DFT results

| formula | case | method | remark | result |
|---|---|---|---|---|
| transition state of the gas-phase ligand metathesis of GeCl4 with BH3 yielding GeHCl3 and BH2Cl | on the singlet potential energy surface | ωB97X-D3(BJ) | - | magnitude of the imaginary frequency 117 cm-1; Ge-B distance (additional bond between the two reactants) 2.42 Å; Ge-B Mayer bond order (additional bond between the two reactants) 0.21; total Hirshfeld charge on the first reactant's atoms 0.13 e |
| monoclinic hafnium oxide | titanium-on-hafnium substitution (TiHf), uncharged defects at 1E20/cm3, 300 K, relaxation-time approx. | r2SCAN + T-matrix and Boltzmann transport | this method missed its lab check; the host's anharmonic force constants fit less well than usual | phonon frequency (below which 50% of the heat is carried) 2.2 THz; phonon mean free path (below which 50% of the heat is carried) 41 nm |
| oxygen-vacancy–chlorine complex near the interface of an amorphous HfO2 film on amorphous In3GaZn2O8 | z = 0.1 Å into amorphous HfO2, with z = 0 at interface 1 | HISS | one site in one model; shallow levels aren't counted | stable charge across the gap of amorphous In3GaZn2O8 1 e |
| amorphous In-Ga-Zn oxide (In:Ga:Zn = 2:1:2) | O atom (bonded to 1 In, 1 Ga and 2 Zn at 1.98 to 2.21 Å), defect-free, quenched sample 3 | r2SCAN with semicore states | such values missed their lab check; a learned potential made the glass | quadrupole coupling C_Q of ¹⁷O 1.64 MHz |
| bixbyite indium oxide | tin-on-indium substitution next to the oxygen self-interstitial (Sn_{In}–O_{i}), charge +1, on the In site with 6 O at 2.13 to 2.23 Å, atom: O with 1 O at 1.49 Å, 1 Sn at 2.02 Å and 1 In at 2.22 Å, part of the defect | r2SCAN ΔSCF | such values missed their lab check | core-level O 1s binding-energy shift (relative to the perfect crystal) 2.48 eV; initial-state part of the O 1s shift (relative to the perfect crystal) 1.98 eV; final-state (screening) part of the O 1s shift (relative to the perfect crystal) 0.50 eV |
| layered hexagonal (held flat) Al0.83Sc0.17N with La on 16.7% of the cation sites | stress-free, one quasi-random Al32Sc8La8N48 cell | DFT-LDA | not checked against measurements | lattice constant a 3.505 Å; lattice constant c 4.435 Å |
| amorphous form of InGaZnO4 | O atom (of a hydroxyl; neighbours Ga at 1.91 Å (which has 5 O), In at 2.27 Å (6 O), In at 2.57 Å (6 O); H at 0.982 Å; 0.98 Å from the defect) at interstitial H (charge +1; as a hydroxyl; nearest metals Ga at 2.4 Å, In at 2.5 Å, In at 2.7 Å, In at 2.9 Å and In at 3.0 Å) | LAK on r2SCAN geometries | such values missed their lab check; a learned potential made the glass; the sign means little, as η is near 1 | quadrupole coupling C_Q of ¹⁷O -5.19 MHz; field-gradient asymmetry η 0.87 |
| amorphous In-Ga-Zn oxide (In:Ga:Zn = 2:1:1) | Ga atom (bonded to 4 O; 2.80 Å from the defect) at interstitial H (charge -1; as H on metal; nearest metals In at 1.8 Å, In at 1.9 Å, Ga at 2.8 Å, In at 3.4 Å and Ga at 3.5 Å) | HSE06 on r2SCAN geometries | such values missed their lab check; a learned potential made the glass; usually not the lowest form at this charge | quadrupole coupling C_Q of ⁷¹Ga 18.9 MHz |
| β-ZrF4(100) with one ZrF4 adunit | reaction Zr* + PMe3(g) → Zr(PMe3)* at the added Zr atom (originally bonded to 6 F), lateral cell area of 1.54 nm² | r2SCAN+rVV10 | not checked against measurements; a state may be metastable | reaction energy of the ligand's uptake -1.50 eV |
| gas-phase dissociation InH3(PH3)⁺ (in loosely held pieces) → InH2(PH3) + H⁺ | - | ωB97M-V//ωB97X-D3(BJ) | not checked against measurements | dissociation energy at 0 K 9.13 eV |
| (0001) face of SiC (4H polytype) in which every outermost silicon atom carries one hydrogen atom | O atom (in HO2; bonded to H and O) of reacted O3 (split into OH (with H from the slab, on Si) and HO2 (with H from the slab, on Si)), areal coverage of 1.02 per square nanometer | r2SCAN ΔSCF on r2SCAN+rVV10 geometries | other products may be lower; less sure, as electrons probably drifted into a level that the hole pulls down | core-level O 1s binding energy (from the vacuum level of the adsorbate-free surface, calibrated to one measured line) 538.65 eV |
| [TiCl4(H2O)2](aq) | singlet with an octahedral ligand arrangement | B3LYP-D4/C-PCM with 12 explicit outer waters | - | mean bond length from Ti to Cl 2.308 Å; mean bond length from Ti to water 2.093 Å; number of hydrogen bonds donated to the outer waters 4; number of hydrogen bonds accepted from the outer waters 2 |